DFT results

We ran DFT (r2SCAN) on Br as an interstitial at the interface of GaAs on Ge(110) (1.46×10¹⁴ per cm²) (remark: another sort of site lies lower) and found that its energy change on moving the impurity from bulk germanium to the interface is -0.33 eV. We ran hybrid DFT (HSE06) on Se in place of Si at the interface of NiSi(010) on Si(001) (1.69×10¹⁴ per cm²) (remark: a lone dopant may differ; an idealized interface; the same calculation in r2SCAN failed its lab check) and found that its energy change on moving the impurity from bulk silicon to the interface is -1.38 eV, its impurity segregation energy (interface minus bulk NiSi) is -1.26 eV, its energy to move the dopant from the silicon interior to the NiSi interior is -0.12 eV and its ΔΦ$_{Bn}$ (doped − undoped) is -0.28 eV. When NiGe(212)/Ge(001) interface with Sn substituted for Ge (1.55×10¹⁴/cm²) is calculated with hybrid DFT (HSE06) (remark: the contact is strongly strained; an idealized interface; the same calculation in r2SCAN failed its lab check), the energy change on moving the impurity from bulk germanium to the interface is -0.41 eV, the impurity segregation energy (interface minus bulk NiGe) is -0.36 eV and the energy to move the dopant from the germanium interior to the NiGe interior is -0.05 eV. We ran hybrid DFT (HSE06) on H as an interstitial at the interface of Pt(110) on β-Ga2O3(100) (1.89×10¹⁴ per cm²) (remark: the contact is strongly strained; a lone dopant may differ; an idealized interface; the same calculation in r2SCAN failed its lab check on Si and Ge) and found that its ΔE$_{seg}$ (bulk β-Ga$_2$O$_3$ → interface) is -1.58 eV, its energy change on moving the impurity from bulk platinum to the interface is -1.03 eV and its partition energy (inside Pt less inside β-Ga2O3) is -0.56 eV. We ran DFT (r2SCAN) on P incorporated on Ge or Si sites at the boundary between the Ge layer and the underlying Si(001) (1.69×10¹⁴/cm²) and found that its energy change on moving the impurity from bulk silicon to the interface is 0.04 eV, its energy change on moving the impurity from bulk germanium to the interface is -0.31 eV and its impurity energy in bulk germanium relative to bulk silicon is 0.35 eV. We ran hybrid DFT (HSE06) on ScSi(010)/Si(001) interface with In substituted for Si (1.69×10¹⁴/cm²) (remark: a nearly equal site gives another shift; the reference site may not be converged; a lone dopant may differ; an idealized interface; the same calculation in r2SCAN failed its lab check) and found that its energy change on moving the impurity from bulk silicon to the interface is -1.13 eV, its impurity segregation energy (interface minus bulk ScSi) is -0.90 eV and its energy to move the dopant from the silicon interior to the ScSi interior is -0.24 eV. When Cl as an interstitial at the interface of PtSi(110) on Si(111) (1.3×10¹⁴ per cm²) is calculated with hybrid DFT (HSE06) (remark: another sort of site lies lower; a lone dopant may differ; an idealized interface; the same calculation in r2SCAN failed its lab check), the energy change on moving the impurity from bulk silicon to the interface is -2.58 eV, the impurity segregation energy (interface minus bulk PtSi) is -5.50 eV, the energy to move the dopant from the silicon interior to the PtSi interior is 2.92 eV and the ΔΦ$_{Bn}$ (doped − undoped) is 0.00 eV. We ran DFT (r2SCAN) on NiSi(101)/Si(111) interface with As substituted for Si (0.97×10¹⁴/cm²) (remark: an idealized interface; this method failed its lab check) and found that its energy change on moving the impurity from bulk silicon to the interface is -1.06 eV, its impurity segregation energy (interface minus bulk NiSi) is -1.31 eV and its ΔΦ$_{Bn}$ (doped − undoped) is 0.02 eV. We ran DFT (r2SCAN) on substitutional Ga on Ge or Si sites at the Ge/Si$_{0.25}$Ge$_{0.75}$(001) interface (1.59×10¹⁴/cm²) (remark: the alloy is an ordered stand-in) and found that its impurity segregation energy (interface minus bulk Si$_{0.25}$Ge$_{0.75}$) is -0.11 eV, its energy change on moving the impurity from bulk germanium to the interface is 0.03 eV and its E(solute in Ge) − E(solute in Si$_{0.25}$Ge$_{0.75}$) is -0.14 eV. We ran hybrid DFT (HSE06) on a substitutional Zn impurity (Ge or Si site) at the Si$_{0.75}$Ge$_{0.25}$-on-Si(110) interface (1.19×10¹⁴/cm²) (remark: the alloy is an ordered stand-in) and found that its energy change on moving the impurity from bulk silicon to the interface is -0.27 eV, its impurity segregation energy (interface minus bulk Si$_{0.75}$Ge$_{0.25}$) is 0.04 eV and its energy to move the dopant from the silicon interior to the Si$_{0.75}$Ge$_{0.25}$ interior is -0.31 eV. We ran DFT (r2SCAN) on PtGe$_2$(100)/Ge(001) interface with P substituted for Ge (1.55×10¹⁴/cm²) (remark: the contact is strongly strained; the reference site may not be converged; a lone dopant may differ; an idealized interface; this method failed its lab check) and found that its energy change on moving the impurity from bulk germanium to the interface is -1.16 eV, its impurity segregation energy (interface minus bulk PtGe$_2$) is -0.22 eV and its energy to move the dopant from the germanium interior to the PtGe$_2$ interior is -0.93 eV. When Se_Ge or Se_Si substitutional defect at the C49-TiSi$_2$(010)/Si$_{0.5}$Ge$_{0.5}$(001) interface (1.62×10¹⁴/cm²) is calculated with DFT (r2SCAN) (remark: a lone dopant may differ; an idealized interface; this method failed its lab check), the impurity segregation energy (interface minus bulk Si$_{0.5}$Ge$_{0.5}$) is -2.86 eV, the E$_{seg}$ (bulk C49-TiSi$_2$ → interface) is -2.63 eV and the difference in impurity formation energy, bulk C49-TiSi$_2$ minus bulk Si$_{0.5}$Ge$_{0.5}$ is -0.23 eV. We ran DFT (r2SCAN) on Pt substituting for Au at the Au(001)/InP(001) interface (1.43×10¹⁴/cm²) (remark: an idealized interface; this method failed its lab check on Si and Ge) and found that its energy change on moving the impurity from bulk gold to the interface is -0.19 eV and its ΔΦ$_{Bn}$ (doped − undoped) is 0.05 eV. We ran DFT (r2SCAN) on Sb incorporated on Ge or Si sites at the boundary between the Ge layer and the underlying Si(111) (1.95×10¹⁴/cm²) and found that its energy change on moving the impurity from bulk silicon to the interface is 0.03 eV, its energy change on moving the impurity from bulk germanium to the interface is -0.24 eV and its impurity energy in bulk germanium relative to bulk silicon is 0.27 eV. When substitutional As on Ge or Si sites at the Si$_{0.5}$Ge$_{0.5}$/Ge(001) interface (1.55×10¹⁴/cm²) is calculated with DFT (r2SCAN) (remark: the alloy is an ordered stand-in), the energy change on moving the impurity from bulk germanium to the interface is -0.15 eV, the impurity segregation energy (interface minus bulk Si$_{0.5}$Ge$_{0.5}$) is 0.06 eV and the energy to move the dopant from the germanium interior to the Si$_{0.5}$Ge$_{0.5}$ interior is -0.21 eV. When Al in place of Ge or Si at the interface of SiO2 on Si0.5Ge0.5(001) (1.62×10¹⁴ per cm²) is calculated with DFT (r2SCAN) (remark: an idealized interface; this method failed its lab check), the impurity segregation energy (interface minus bulk Si$_{0.5}$Ge$_{0.5}$) is -0.97 eV.